First-principles data

According to GFN1-xTB (tight binding), lead(II) telluride (P63/mmc) (-1.5% biaxial strain in the (0001) plane) has a lowest ω_opt(Γ) (< 0 if imaginary) of 54.24 1/cm.
At the GFN1-xTB (tight binding) level, ordered Ge0.875Si0.125 (P3m1) (+2% biaxial strain in the (0001) plane) shows a lowest ω_opt(Γ) (< 0 if imaginary) of 43.14 1/cm.
At the DFT-PBEsol level, rhombohedral barium titanium oxide (+4.5% biaxial strain in the (0001) plane) shows a lowest ω_opt(Γ) (< 0 if imaginary) of 120.7 1/cm, an ε∞ (isotropic average) of 5.433, a static refractive index n(0) averaged over directions of 2.331 and a birefringence (ne − no) of -0.203. In experiments on unstrained BaTiO3 (P4mm), the electronic permittivity is 5.4 and the refractive index is 2.365 (at 546 nm). In experiments on unstrained BaTiO3 (tetragonal, P4mm), the size of the birefringence is 0.055 (single crystal, 298 K, negative, n_c - n_a = -0.055).
At the DFT-PBEsol level, Na2SbNbO6 (P4/mmm) shows a lowest ω_opt(Γ) (< 0 if imaginary) of -126.3 1/cm.
According to MACE-MPA-0 (machine-learned potential), wurtzite indium(III) nitride (-3.6% biaxial strain in the (11-20) plane) has a lowest ω_opt(Γ) (< 0 if imaginary) of 87.47 1/cm.
At the MACE-MPA-0 (machine-learned potential) level, Hf3Zr3C4 (P3m1) shows a lowest ω_opt(Γ) (< 0 if imaginary) of -32.89 1/cm.
At the PET-MAD-S 1.6 (machine-learned potential) level, VBGe2 (R3m) shows a lowest ω_opt(Γ) (< 0 if imaginary) of 40.32 1/cm.
According to DFT-PBEsol, SbNbO4 (Cmmm) (at 8 GPa) (remark: doubtful) has a lowest ω_opt(Γ) (< 0 if imaginary) of -162.4 1/cm.